| crystal | space group | system | method | result |
|---|---|---|---|---|
| CaMgW2O8 | C2/m | - | HSE | calculated minimum direct energy gap 6.61 eV; volumetric mass density 5.12 g/cm³; energy relative to competing phases 35 meV/atom |
| charge-disproportionated CaFeO<sub>3</sub> | - | - | HSE | calculated minimum direct energy gap 1.48 eV; volumetric mass density 4.51 g/cm³; energy relative to competing phases 73 meV/atom |
| TiW2 | Fd-3m | - | r²SCAN | G-modulus 97 GPa; Young's modulus E 255 GPa |
| MgGaAl | Pnma | (112) surface | r²SCAN | surface energy σ 0.8 J/m² |